Task: estimate the r2SCAN meta-GGA result for Ba3IrO7 (P4/mbm).
Answer: abs(m_spin) on Ir (SOC) 0.40 Bohr magnetons and net spin magnetisation including spin-orbit coupling 0.93 μB per formula unit

Task: estimate the r2SCAN meta-GGA result for CaMnRh (P4/nmm).
Answer: net spin moment 0.00 μ_B/atom